scandium silicide ScSi3 in I4/mmm
functional: r2SCAN
net spin moment: 0.00 Bohr magnetons per atom